* CO₂ on unpassivated In₀.₅Ga₀.₅As(110), molecular adsorption, coverage 0.69 nm⁻²: r2SCAN+rVV10 (remark: the alloy is an ordered stand-in) adsorbate net charge from Bader analysis -0.05 e, adsorption-induced vacuum level shift -0.11 eV
* amorphous phase of In-Ga-Zn-O with 3:2:1 cation stoichiometry, O atom (bonded to 3 In and 1 Ga; 3.57 Å from the defect) at an O vacancy (charge 0; the missing O was bonded to 3 In and 1 Ga; nearest metals Ga at 1.6 Å, In at 2.0 Å, In at 2.6 Å, In at 2.6 Å and In at 3.6 Å): r2SCAN (remark: such values missed their lab check; a learned potential made the glass) ¹⁷O quadrupolar coupling constant C_Q -2.40 MHz, asymmetry parameter η of the electric field gradient tensor 0.31